DFT results

Within MEAM (force field), hexagonal Co$_{2}$Pd(10$\bar{1}$0) surface (No. 189) (slab thickness = 3.9 Å) is found to have a surface energy per unit area of 2.1 J/m².